DFT results

[DFT-PBEsol] Mo (Im3̄m, No. 229), random distribution of Zn on the Mo sublattice, c = 12.0/100 per lattice site: atomic RMSD from ideal lattice sites = 0.05 Å, ε_max, largest principal strain against the volume-matched perfect crystal, in any cell, ±2 pp = 0.3 %
[DFT-PBEsol] NiSi (Pnma), randomly placed Ir atoms on Ni sites, 12.0 per 100 lattice sites, or 24% of the Ni sites: atomic RMSD from ideal lattice sites = 0.07 Å, ε_max, largest principal strain against the volume-matched perfect crystal, in any cell, ±2 pp = 1.9 %
[DFT-PBEsol] W (Im3̄m, No. 229), random distribution of Mg on the W sublattice, c = 12.0/100 per lattice site: atomic RMSD from ideal lattice sites = 0.05 Å, ε_max, largest principal strain against the volume-matched perfect crystal, in any cell, ±2 pp = 0.1 %
[DFT-PBEsol] Al₃Sc (Pm3̄m, No. 221), random distribution of Re on the Al sublattice, c = 12.0/100 per lattice site, or 16% relative to Al sites only: atomic RMSD from ideal lattice sites = 0.11 Å, ε_max, largest principal strain against the volume-matched perfect crystal, in any cell, ±2 pp = 1.0 %
[DFT-PBEsol] PtAl₂ (Fm3̄m, No. 225), random distribution of platinum vacancies, c = 5.8/100 per lattice site, or 17% relative to Pt sites only: atomic RMSD from ideal lattice sites = 0.10 Å, ε_max, largest principal strain against the volume-matched perfect crystal, in any cell, ±2 pp = 0.8 %
[DFT-PBEsol] Ir (Fm3̄m, No. 225), random distribution of F on the Ir sublattice, c = 12.0/100 per lattice site (remark: the lattice partly rebuilt itself on relaxing): atomic RMSD from ideal lattice sites = 0.37 Å, ε_max, largest principal strain against the volume-matched perfect crystal, in any cell, ±2 pp = 0.5 %
[DFT-PBEsol] Rh (Fm3̄m, No. 225), random distribution of Mg on the Rh sublattice, c = 12.0/100 per lattice site: atomic RMSD from ideal lattice sites = 0.04 Å, ε_max, largest principal strain against the volume-matched perfect crystal, in any cell, ±2 pp = 0.1 %
[DFT-PBEsol] Ta (Im3̄m, No. 229), random distribution of Sn on the Ta sublattice, c = 6.0/100 per lattice site: atomic RMSD from ideal lattice sites = 0.07 Å, ε_max, largest principal strain against the volume-matched perfect crystal, in any cell, ±2 pp = 0.4 %